Simulation summary

Calculations on RuNiSi2 in Pmn21 with MACE-MPA-0 (machine-learned potential) yield a lowest optical phonon at the zone centre (negative if imaginary) of 126.9 cm⁻¹.